Task: estimate the PBE0 result for the (Hᵢ–B_{Be}) defect complex in wurtzite beryllium monoxide in P6₃mc (remark: B_Be–H_i(-4) may not be converged).
Answer: charge-state transition level (2-/4-) referenced to the VBM 8.92 eV

Q: What does HSE06 give for Sc on Mg's site in LiMg2RuH7 in P63/mmc?
A: The charge-state transition level (+/0) referenced to the VBM is 3.79 eV, the charge-state transition level (+/0) under the CBM is 0.76 eV, the charge-state transition level (0/-) referenced to the VBM is 4.26 eV and the charge-state transition level (0/-) under the CBM is 0.29 eV.

Q: What does HSE06 give for Oᵢ in tungstic oxide in P-42₁m (remark: The perfect crystal gains by a distortion that a defect or a carrier set off in another calculation, so it is probably unstable at 0 K, and these numbers are for the undistorted form)?
A: The charge-state transition level (+/0) referenced to the VBM is 1.48 eV, the charge-state transition level (+/0) under the CBM is 1.00 eV, the charge-state transition level (0/2-) referenced to the VBM is 2.17 eV and the charge-state transition level (0/2-) under the CBM is 0.30 eV.

Q: What does HSE06 give for the (V_{Si}–F_{O}) defect complex in zircon-type hafnium(IV) silicate (remark: the host may rearrange around F_O–v_Si(0); F_O–v_Si can rearrange into a lower defect)?
A: The charge-state transition level (0/3-) referenced to the VBM is 2.79 eV and the charge-state transition level (0/3-) under the CBM is 4.45 eV.